Calculated properties

Crystal & System & Theory & Remark & Piezoelectrically stiffened longitudinal sound velocity along the c axis [km/s] \\
\hline
w-Al$_{0.67}$Sc$_{0.33}$N with 6.25% O on the anion sublattice and 2.08% compensating vacancies on the cation sublattice & stress-free, one quasi-random Al31Sc16N45O3 cell & r²SCAN & - & 8.73 \\
wurtzite AlN with B on 8.33% of the cation sites & (0001) film at +2% biaxial strain, one quasi-random Al44B4N48 cell & r²SCAN & not checked against measurements & 10.84 \\
wurtzite AlN with B on 25% of the cation sites & stress-free, one quasi-random Al36B12N48 cell & GGA-PBEsol & - & 10.90 \\
wurtzite AlN with Zn on 25% of the cation sites and Ta on 12.5% of the cation sites & stress-free, one quasi-random Al30Zn12Ta6N48 cell & r²SCAN & - & 7.71 \\